DFT results

r2SCAN-L run on tungsten molybdenum oxide (WMo₂O₈) (P-3m1, no. 164), +2% (001) biaxial strain finished: density of states within about 0.4 eV of the Fermi level = 0.310 states/eV per atom